Simulation summary

We ran r2SCAN+rVV10//rev-vdW-DF2 on Ru(PF3)4 on Ru(0001) with 7.5 preadsorbed O atoms per nm² (lateral cell area: 1.59 nm²) (remark: the same calculation in rev-vdW-DF2 missed its lab check on clean surfaces; an adsorbed state may be short-lived) and found that its E_f (vs. Ru(s), HF(g), PH3(g), H2(g)) is -9.92 eV and its weakening of adsorption relative to the clean surface (positive if weaker) is 1.17 eV.

We ran r2SCAN-D4//ωB97X-D3(BJ) on the gas-phase dissociative ionization e⁻ + Pt(CO)2(SMe2) → Pt(CO)2 + Me2S⁺ + 2 e⁻ (remark: not checked against measurements) and found that its 0 K thermochemical threshold energy is 9.29 eV.